Task: estimate the PBEsol result for a neutral S vacancy (site 3 of 3) in a sheet of Pt4SeS7 (36-atom cell).
Answer: computed widest gap near the Fermi level 0.785 eV and computed gap between filled and empty levels 0.785 eV

Q: What does PBE give for the palladium(IV) fluoride (110) surface [I41md, No. 109] (9.3 Å slab)?
A: The surface energy is 0.8 J/m².

Task: estimate the PBE result for antimony on the selenium site (SbSe) in a sheet of GePtS2Se2 (substituted fraction x = 1/12) (remark: doubtful: the moment doesn't fit the electron count, so bands are partly filled on this k-mesh).
Answer: net spin moment of the cell 0.505 μB and largest spin moment on one atom 0.085 μB

Q: What does PET-OMat-S (machine-learned potential) give for the (001) surface of Pd2TeS3 [P21] (18.6 Å film) (remark: doubtful: the cells may differ in a second way, such as a distortion that only some of them made, so their differences needn't come from the stated change)?
A: The surface energy is -0.4 J/m².

Q: What does LDA give for the Ti2CN (110) surface [P4/mmm, No. 123] (8.5 Å slab) (remark: doubtful: it includes the strain energy of another functional's geometry)?
A: The surface energy is 1.8 J/m².

Q: What does r²SCAN give for a sheet of Sn3GeTe3SSe4 (remark: doubtful)?
A: The work function is 5.1 eV.

Task: estimate the LDA result for Ba2ZrPbO6 [I4/m, No. 87] (remark: doubtful: it includes the strain energy of another functional's geometry).
Answer: energy of mixing from BaPbO3 and BaZrO3 in the I4/mcm structure -12.92 meV/atom

Q: What does PBE give for a neutral germanium-on-silicon antisite (GeSi) (site 4 of 4) in GeSi2 [P-1, No. 2] (periodic cell with 24 atoms)?
A: The mean outward shift of the defect site's first shell of neighbours is 0.037 Å and the largest shift of a host atom is 0.043 Å.

Q: What does PBE give for the pyrite-type HAlO2 (001) surface (4.8 Å slab)?
A: The computed smallest direct gap is 4.349 eV.

Q: What does PBE give for the ordered Sc0.5In0.5N (11-20) surface [R-3m, No. 166] (6.5 Å slab)?
A: The electron affinity is 4.2 eV.

Task: estimate the PBE+D3(BJ) result for LaCI [C2/m].
Answer: lattice constant a 7.570 Å, lattice constant b 4.121 Å, lattice constant c 10.71 Å, density 5.533 g/cm³, mean distance to the nearest neighbour 2.358 Å and β of the conventional cell 93.58 °

Q: What does PBE give for Pb4Te3S [Pm-3m]?
A: The bulk modulus is 41 GPa.

Q: What does r²SCAN+rVV10 give for As substituting for Se in Sn3SeTe2 [P-3m1] (under -0.75% of biaxial strain in the (0001) plane ({111} on the underlying cubic axes), 1 in 4) (remark: doubtful: it includes the strain energy of another functional's geometry)?
A: The substitution energy is 0.7 eV.

Task: estimate the PBEsol result for a neutral tantalum-on-niobium antisite (TaNb) in Ta2NbSi6 [C222, No. 21] (periodic cell with 36 atoms).
Answer: mean outward shift of the defect site's first shell of neighbours 0.003 Å and largest shift of a host atom 0.006 Å

Task: estimate the PBE result for Cd substituting for Ag in chalcopyrite AgGaSe2 [I-42d] (12.5% Cd).
Answer: lattice constant a 6.060 Å, lattice constant c 11.46 Å, mean distance from the doped site to its 4 nearest neighbours 2.708 Å and change in volume per atom 1.726 %

Task: estimate the PBEsol result for the ordered Sc0.6In0.4N (010) surface [Immm, No. 71] (9.1 Å slab).
Answer: ionization energy 4.0 eV

Task: estimate the HSE06@PBE result for the ordered In0.5Ga0.5N (010) surface [Pmc21, No. 26] (5.9 Å slab).
Answer: electron affinity 4.3 eV

Q: What does r²SCAN give for a (111) thin film of gold (about 12 Å thick, with aluminum in place of the outermost gold)?
A: The work function is 4.3 eV.

Task: estimate the PBEsol result for the ReGe2 (100) surface [C2/m, No. 12] (4.0 Å slab).
Answer: work function 4.6 eV

Task: estimate the r²SCAN result for a neutral germanium vacancy (VGe) in a sheet of GST-124 (periodic cell with 28 atoms) (remark: doubtful).
Answer: work function 4.8 eV

Q: What does PBE give for the Hf4CN (100) surface [Cmmm, No. 65] (15.2 Å slab)?
A: The surface energy is 2.4 J/m².

Task: estimate the HSEsol result for the Sc2GeHfO7 (010) surface [Cm, No. 8] (8.8 Å slab).
Answer: computed band gap 5.6 eV

Task: estimate the LDA result for an isolated sheet of ZrSnSe4 [P2/m, No. 10] (layer number N = 1).
Answer: formation energy -0.7 eV per atom

Task: estimate the HSE03 result for the Y2ScInN4 (010) surface [C2/m, No. 12] (6.7 Å slab).
Answer: ionization energy 4.0 eV